First-principles data

PET-OMat-S (machine-learned potential) gives Ge₃SSeTe in P3m1 a Voigt–Reuss–Hill shear modulus of 19.16 GPa, an isotropic Young's modulus in the Voigt–Reuss–Hill (VRH) scheme of 48.43 GPa, an elastic stiffness coefficient c11 of 78.53 GPa, an elastic stiffness coefficient c12 of 25.05 GPa, an elastic stiffness coefficient c13 of 25.09 GPa and an elastic stiffness coefficient c33 of 32.09 GPa.